- CaLiSb (P4/nmm, tetragonal), +3% biaxial strain parallel to (001), zero out-of-plane strain: PET-OMat-S+D3(BJ) (machine-learned potential) lowest optical phonon at the zone centre (negative if imaginary) 81.13 cm⁻¹
- Lu2CoAl8 (P4/mmm): DFT-LDA (remark: doubtful: it includes the strain energy of another functional's geometry) energy of formation -0.49 eV/atom
- In$_{2}$CdSiO$_{6}$ (P$\bar{6}$m2, hexagonal): PBE+D3(BJ) energy of formation -1.56 eV/atom
- SnZnMgSiO$_{6}$ (R3, rhombohedral): rigid-ion Morse (force field) lowest optical phonon at the zone centre (negative if imaginary) 147.7 cm⁻¹
- TiSSe (P3m1, trigonal), in the unit cell of ZrSSe: rVV10 mean distance to the nearest neighbour 2.550 Å, mean distance from the Ti site to its 6 nearest neighbours 2.580 Å
- Al$_{3}$P$_{2}$As (Imm2, orthorhombic), in the unit cell of Ga$_{3}$P$_{2}$As: GGA-PBEsol mean distance to the nearest neighbour 2.370 Å, mean distance from the Al site to its 4 nearest neighbours 2.386 Å
- Cs$_{2}$Se (P6$_{3}$/mmc, hexagonal), under 1 GPa pressure: rVV10 (remark: doubtful) hole mass (harmonic mean over directions) 0.791 m_e
- sulvanite Cu3NbSe4 (P-43m): r²SCAN energy of formation -0.61 eV/atom
- Zn$_{2}$HgCdS$_{4}$ (P3m1, trigonal): GGA-PBEsol lattice constant a 3.939 Å, lattice constant c 13.12 Å, density 5.387 g/cm³, mean distance to the nearest neighbour 2.392 Å
- BeCdNCl (P3m1): WC volume 17.0 Å³/atom
- Sn$_{2}$TiS$_{6}$, free-standing 2D crystal: GGA-PBE electron affinity 5.86 eV
- 4H-SiC (P6$_{3}$mc, hexagonal), +4.5% equibiaxial strain in (0001): DFT-LDA computed band gap 1.82 eV; vs expt.: unstrained SiC (4H, P63mc): band gap 3.26 eV (300 K)
- Zn$_{2}$PI (P3m1, trigonal): GGA-PBEsol hole mass (harmonic mean over directions) 0.243 m_e
- Zn$_{2}$SeTe (P3m1, trigonal), -1% equibiaxial strain in (10$\bar{1}$0): GGA-PBE lattice constant c 6.846 Å, density 5.339 g/cm³, mean distance to the nearest neighbour 2.523 Å, shortest distance from Te to its first shell of neighbours 2.616 Å, longest distance from Te to its first shell of neighbours 2.660 Å, strain normal to the (10-10) plane 0.772 %
- K<sub>2</sub>TiCl<sub>6</sub> (potassium hexachlorotitanate) (Fm-3m), on the lattice of Rb2TiCl6: GGA-PBE computed band gap 2.15 eV
- Ni$_{4}$GeSi$_{3}$ (Pm, monoclinic), +1% uniaxial deformation along [100]: GGA-PBE volume 12.7 Å³/atom
- zinc blende AlP (F$\bar{4}$3m, cubic), -4.5% uniaxial deformation along [110]: RPBE (remark: without LO-TO splitting) top optical phonon 436 cm-1; vs expt.: unstrained AlP (F-43m): zone-centre TO phonon 54.6 meV (300 K)
- cadmium dolomite (CdMgC$_{2}$O$_{6}$): GLLB-SC computed band gap 6.15 eV
- Ba2ZrTiO6 (P4mm), +3% biaxial strain in the (001) plane, other dimensions held: GGA-PBEsol (remark: without LO-TO splitting) top optical phonon 663 cm-1
- In$_{4}$Te$_{2}$SeS (P3m1, trigonal): PBE+D3(BJ) volume 31.6 Å³/atom
- double perovskite Sr2AlTaO6 (Fm-3m): GW (G₀W₀@PBE) computed band gap 5.35 eV
- HgMgTe$_{2}$ (R3m, rhombohedral): GGA-PBEsol (remark: without LO-TO splitting) top optical phonon 243 cm-1
- CrTlS$_{2}$ (R$\bar{3}$m, rhombohedral): GGA-PBE (remark: not the ground state; doubtful: it includes the strain energy of another functional's geometry) energy of formation -0.58 eV/atom
- Al4P2AsSb (Pmm2), -2% biaxial strain in the (010) plane: r²SCAN volume 22.5 Å³/atom
- GaIn$_{3}$O$_{6}$ (R3, rhombohedral), +3% biaxial strain parallel to (0001), zero out-of-plane strain: GGA-PBE computed band gap 0.67 eV
- WTiO$_{4}$ (I$\bar{4}$m2, tetragonal), -1.5% equibiaxial strain in (001): GGA-PBEsol density of states within about 0.2 eV of the Fermi level 0.270 states/eV per atom, energy relative to the unstrained cell 12.26 meV/atom, mean in-plane stress, positive in tension -12.35 GPa
- In$_{2}$SeS (P$\bar{6}$m2, hexagonal), P$\bar{6}$m2-ordered, unlike-pair fraction 33%: r²SCAN+D3(BJ)-ATM computed band gap 0.99 eV
- Ga3As2Sb (P3m1): PBEsol+D3(BJ) computed band gap 0.00 eV
- B2 GaIr, in the unit cell of IrAl: HSE computed band gap 0.00 eV
- KYAlTaO6 (P4mm): MACE-MPA-0 (machine-learned potential) energy of formation -3.03 eV/atom
- Sn$_{3}$Ge$_{3}$Si$_{2}$ (Pmm2, orthorhombic), +2% uniaxial deformation along [010]: PBE0 computed band gap 0.00 eV
- SnInZnNi (P3m1, trigonal): SevenNet-0 (machine-learned potential) elastic constant C44 22.56 GPa, Poisson's ratio (Hill average) 0.389, longitudinal speed of sound in a polycrystal 3.616 km/s, transverse speed of sound in a polycrystal 1.544 km/s, elastic Debye temperature 193.1 K